When CV2 (space group P-3m1, no. 164) (+3% [0001] uniaxial strain) is calculated with PBEsol (remark: without LO-TO splitting), the top optical phonon is 695 cm⁻¹.
When CdHgZn2Te4 (space group Cm) (+1% uniaxial strain along [100]) is calculated with Stillinger-Weber (force field) (remark: without LO-TO splitting), the top optical phonon is 266 cm⁻¹.
We ran SOGGA11 on Ag2FO2Rh (space group P-3m1, no. 164) (remark: without LO-TO splitting) and found that its top optical phonon is 438 cm⁻¹.
We ran r2SCAN on YCsO2 (space group P63/mmc) (remark: without LO-TO splitting) and found that its top optical phonon is 519 cm⁻¹.
When InIrZnZr (space group F-43m, no. 216) (-1% [110] uniaxial strain) is calculated with PBEsol (remark: without LO-TO splitting), the top optical phonon is 195 cm⁻¹.
We ran HSE06 on Mn2RuSi (space group F-43m, no. 216) (remark: without LO-TO splitting) and found that its top optical phonon is 303 cm⁻¹.
When S6SeZn7 (space group R3m, no. 160) is calculated with PET-OMAD-S+D3(BJ) (machine-learned potential) (remark: without LO-TO splitting), the top optical phonon is 351 cm⁻¹.
When LuO2SSc (space group P4mm, no. 99) is calculated with PBEsol (remark: without LO-TO splitting), the top optical phonon is 594 cm⁻¹.
When Ag2S3Sc2Se (space group C2, no. 5) is calculated with PBEsol (remark: without LO-TO splitting), the top optical phonon is 352 cm⁻¹.
When FNTh (space group R-3m, no. 166) (+2.25% (0001) biaxial strain, out-of-plane dimension fixed) is calculated with HSE06 (remark: without LO-TO splitting), the top optical phonon is 581 cm⁻¹.
When FeO7P2Zn (space group P1, no. 1) is calculated with SevenNet-l3i5 (machine-learned potential) (remark: without LO-TO splitting), the top optical phonon is 1090 cm⁻¹.
When LaPPd (space group F-43m, no. 216) is calculated with PET-OMat-S (machine-learned potential) (remark: without LO-TO splitting), the top optical phonon is 179 cm⁻¹.
We ran PET-OMAD-S (machine-learned potential) on LiMgP (space group R-3m, no. 166) (remark: without LO-TO splitting) and found that its top optical phonon is 365 cm⁻¹.
When Cd2MgS3 (space group P-3m1, no. 164) ((0001) in-plane biaxial strain of -1%) is calculated with r2SCAN (remark: without LO-TO splitting), the top optical phonon is 330 cm⁻¹.
When AlCuMo2 (space group P4/mmm, no. 123) is calculated with r2SCAN (remark: without LO-TO splitting), the top optical phonon is 348 cm⁻¹.
When IrRh3 (space group Pm-3m, no. 221) is calculated with LDA (remark: without LO-TO splitting), the top optical phonon is 246 cm⁻¹.
We ran HSE06 on Pd2Tl3 (space group P-3m1, no. 164) ((10-10) in-plane biaxial strain of -1.6%) (remark: without LO-TO splitting) and found that its top optical phonon is 161 cm⁻¹.
When HfNbSe2Te2 (space group P-3m1, no. 164) (at the lattice parameters of HfTiSe2Te2) is calculated with rVV10 (remark: without LO-TO splitting), the top optical phonon is 250 cm⁻¹.
When BiGa2Nb4Rh4Sb (space group I-4, no. 82) (at the lattice parameters of Nb4Co4Ga2BiSb) is calculated with HSEsol (remark: without LO-TO splitting), the top optical phonon is 334 cm⁻¹.
When Ir3Zn (space group Cmmm, no. 65) is calculated with PBEsol (remark: without LO-TO splitting), the top optical phonon is 217 cm⁻¹.
When CuMgP (space group P4/nmm, no. 129) is calculated with r2SCAN (remark: without LO-TO splitting), the top optical phonon is 346 cm⁻¹.
When MgNbSb (space group P4/nmm, no. 129) is calculated with HSE06 (remark: without LO-TO splitting), the top optical phonon is 267 cm⁻¹.
When Hf6NiSb2 (space group P-62m, no. 189) is calculated with PBEsol (remark: without LO-TO splitting), the top optical phonon is 224 cm⁻¹.
We ran MACE-MPA-0 (machine-learned potential) on P5Y (space group P21/m, no. 11) (+0.8% [010] uniaxial strain) (remark: without LO-TO splitting) and found that its top optical phonon is 367 cm⁻¹.